When an N dangling bond (backed by three Ga) near the interface of SiO2 on the polar faces of Al0.25Ga0.75N (0.9 Å into the Al0.25Ga0.75N from interface 2, the N face, (000-1), of Al0.25Ga0.75N against SiO2, total charge 0, reaction: N• + H2 → N-H + H) is calculated with r2SCAN+rVV10 (remark: one path at one site in one model; a route with other bond changes is lower; a higher saddle may be missing; not checked against measurements), the E_TS relative to neutral DB + H2(g) is 0.99 eV.
We ran r2SCAN+rVV10 on a Si dangling bond (backed by three Si, a centre of the Pb family) near the interface of SiO2 on pseudomorphic Si0.75Ge0.25(110) with the in-plane lattice constant of Si (0.9 Å into the Si0.75Ge0.25 from interface 1, total charge 0, reaction: Si• + H2 → Si-H + H) (remark: one path at one site in one model; the released atom ends up bonded, not free; the same calculation in HSE06 missed its lab check) and found that its E_TS relative to neutral DB + H2(g) is 0.96 eV and its energy of the separated products relative to the separated reactants is 1.20 eV.
We ran r²SCAN on an N dangling bond (backed by three Ga) near the interface of HfO2 on GaN(0001) (1.1 Å into the GaN from interface 2, the N face, (000-1), of GaN against HfO2, total charge 0, reaction: N• + H2 → N-H + H) (remark: one path at one site in one model; the released atom ends up bonded, not free; not checked against measurements) and found that its E_TS relative to neutral DB + H2(g) is 0.71 eV, its final-state energy relative to the isolated neutral dangling bond and gas-phase H2 is -0.25 eV and its energy of the separated products relative to the separated reactants is 0.13 eV.
When a Ge dangling bond back-bonded to three Ge atoms near the GeO2/Ge(001) interface (1.5 Å into the Ge from interface 2, total charge 0, reaction: Ge• + H2 → Ge-H + H) is calculated with LC-ωPBE (remark: one path at one site in one model; the released atom ends up bonded, not free; more than one step, with one saddle converged; not checked against measurements), the E_TS relative to neutral DB + H2(g) is 1.89 eV.
When a Ge dangling bond (backed by two Ge and one Si) near the interface of SiO2 on relaxed Si0.25Ge0.75(001) (0.5 Å into the Si0.25Ge0.75 from interface 2, total charge 0, reaction: Ge• + H2 → Ge-H + H) is calculated with LC-ωPBE (remark: one path at one site in one model; the released atom ends up bonded, not free; more than one step, with one saddle converged; the same calculation in HSE06 missed its lab check), the E_TS relative to neutral DB + H2(g) is 1.32 eV.
When an N dangling bond (backed by two Ga and one Al) near the interface of Si3N4 on the polar faces of Al0.25Ga0.75N (1.0 Å into the Al0.25Ga0.75N from interface 2, the N face, (000-1), of Al0.25Ga0.75N against Si3N4, total charge 0, reaction: N• + H2 → N-H + H) is calculated with LC-ωPBE (remark: one path at one site in one model; the dangling bond's spin starts on another atom; the bonds that change differ from those named; the released atom ends up bonded, not free; an end point may not be fully relaxed; more than one step, with one saddle converged; not checked against measurements), the E_TS relative to neutral DB + H2(g) is 0.80 eV.
When a Si dangling bond (backed by three O) near the interface of SiO2 on Si(110) (4.3 Å into the amorphous SiO2 from interface 2, total charge 0, reaction: Si• + H2 → Si-H + H) is calculated with r²SCAN (remark: one path at one site in one model; the same calculation in HSE06 missed its lab check), the E_TS relative to neutral DB + H2(g) is 0.53 eV and the energy of the separated products relative to the separated reactants is 0.42 eV.
We ran LC-ωPBE on a near-interface N dangling bond in Al2O3/Al0.25Ga0.75N(0001) with two N-Ga back bonds and one N-Al back bond (1.1 Å into the Al0.25Ga0.75N from interface 2, the N face, (000-1), of Al0.25Ga0.75N against Al2O3, total charge 0, reaction: N• + H2 → N-H + H) (remark: one path at one site in one model; a doubtful saddle; no saddle lies above both ends; not checked against measurements) and found that its E_TS relative to neutral DB + H2(g) is 0.85 eV.